r2SCAN meta-GGA run on silicon-I, N-O pair (Nᵢ–Oᵢ), charge +1, Cs symmetry, local vibrational mode: the 3rd highest of 6 finished: share of the mode's kinetic energy (on the defect's O) = 0.78, share of the mode's kinetic energy (on a Si 1.74 Å from the defect's N) = 0.10, share of the mode's kinetic energy (on the defect's N) = 0.05, share of the mode's kinetic energy (on a Si 1.78 Å from the defect's O) = 0.04, angle of the motion from a ⟨111⟩ direction (for the defect's O) = 1 degrees
r2SCAN meta-GGA run on 4H-SiC [P63mc], C on Si's site next to interstitial H, 4H polytype, charge +1, Cs symmetry, local vibrational mode: the 5th highest of 6, mostly of atoms other than the defect's H and C, in a phonon gap finished: share of the mode's kinetic energy (on a C 1.53 Å from the defect's C) = 0.30, share of the mode's kinetic energy (on a C 1.54 Å from the defect's C) = 0.18, share of the mode's kinetic energy (on a C 1.09 Å from the defect's H) = 0.15, share of the mode's kinetic energy (on the defect's H) = 0.03